Calculated properties

Task: estimate the harmonic transition-state theory on rev-vdW-DF2 result for the reaction Hf(N(CH3)2)3N* → Hf(N(CH3)2)3* + N* on Hf/N-terminated HfN(100) (remark: this method missed its lab check on barriers; the program warned about an electronic state).
Answer: 200 °C forward rate constant, log10(k/s⁻¹) -18.7, 300 °C forward rate constant, log10(k/s⁻¹) -13.3, 400 °C forward rate constant, log10(k/s⁻¹) -9.5 and log10 of the site-normalized backward rate constant in s⁻¹ at unit coverages, 300 °C 9.8

Q: What does r²SCAN give for defect-free O site near the all-amorphous interface of HfO₂ on In₂O₃ (3.7 Å into the amorphous In2O3 from interface 1, total charge +1, reaction: O-H → H on another O, sought towards the channel's middle) (remark: one path at one site in one model; not checked against measurements)?
A: The forward activation energy is 0.10 eV, the reverse barrier is 0.57 eV and the energy of reaction (final minus initial state) is -0.47 eV.

Q: What does ωB97X-D3(BJ) give for the formation of AlF₂ and HF from AlF₃ and a free H atom via gas-phase abstraction?
A: The entropy of reaction at 298 K and 1 bar is 46.9 J/(mol K) and the zero-point energy correction to the reaction enthalpy is 15.4 kJ/mol.

Task: estimate the HISS result for F interstitial in low-density amorphous InGaZnO₄ (5.24 g/cm³) (site of a threefold-coordinated fluoride anion at charge -1, F–In distances of 2.20, 2.30 and 2.60 Å, Fermi energy at the conduction band edge, with respect to ½F₂) (remark: a learned potential made the glass; not checked against measurements; one site in one model).
Answer: formation energy at charge -1 -3.79 eV